compound & case & method & remark & ¹⁷O quadrupole coupling C_Q (eQV_zz/h) [MHz] & asymmetry η$_{Q}$ of the quadrupole coupling tensor \\
\hline
amorphous InGaZnO$_{4}$ cooled from the melt at 3 K/ps & O atom (bonded to 1 In and 2 Ga; 3.23 Å from the defect) at an O vacancy holding one H (charge +1; as H on metal; the missing O was bonded to 2 In and 1 Zn; nearest metals Zn at 1.8 Å, In at 2.1 Å, In at 2.1 Å, Ga at 3.3 Å and Zn at 3.5 Å) & DFT-r2SCAN & such values missed their lab check; a learned potential made the glass & 4.98 & 0.58 \\